Calculated properties

compound  space group  system  functional  remark  surface energy [J/m2]
S5Sn4  I4/m  (001) slab  r2SCAN+rVV10  -  0.3
Ga2Se2Te  Imm2  (130) slab  r2SCAN+rVV10  -  0.3
Hg3O6V2  C2/m  (20-1) slab  r²SCAN  -  0.2
AlAs3In4Li2Se4  C2  (010) slab  r2SCAN+rVV10  may be polar  1.1
Al2Cu13S16Sn  I-42m  (101) slab  r²SCAN  -  0.6
sodium tin bromide  R3c  (11-20) slab  r2SCAN+rVV10  -  0.2
Na4YSb3Se8  R-3m  (01-12) surface  r²SCAN  -  0.3
Al3Mg  R-3m  (10-14) slab  r²SCAN  -  0.7